Simulation summary

Calculations on a surface Rh atom (bonded to 9 Rh, and to Mg of the adsorbate; level with the adsorbate-free surface's top heavy atom; one of 3 alike) beside reacted MgCp2 (split into C5H5Mg (on Rh) and C5H5 (on Rh)) on bare Rh(111) (coverage 1.01 per nm²) with r²SCAN ΔSCF on r²SCAN+rVV10 geometries (remark: its lab check passed, but had no case like this; other products may be lower) yield a binding energy of the Rh 3d5/2 photoemission line (zero at the Fermi level, calibrated using one measured line) of 306.80 eV, a Rh 3d5/2 binding energy shift relative to the substrate peak of -0.42 eV, an initial-state contribution to the Rh 3d5/2 core-level shift relative to the substrate peak of -0.51 eV and a final-state term of ΔEB(Rh 3d5/2) relative to the substrate peak of 0.09 eV.